Within PET-OMat-S (machine-learned potential), monoclinic NiPdTa2Si4 (Pm, No. 6) is found to have a lowest zone-center optical phonon frequency (negative if imaginary) of 54.32 1/cm.

Within HSE06, Nb4W5 (P-3m1) is found to have a lowest zone-center optical phonon frequency (negative if imaginary) of 114.9 1/cm.

Within MACE-MPA-0 (machine-learned potential), trigonal Ru2CaBa3S9 (P-3m1, No. 164) is found to have a lowest zone-center optical phonon frequency (negative if imaginary) of -129.3 1/cm.

cubic Na6PO5Br (F-43m, No. 216) was studied in MACE-MPA-0 (machine-learned potential), where its lowest zone-center optical phonon frequency (negative if imaginary) equals 55.44 1/cm.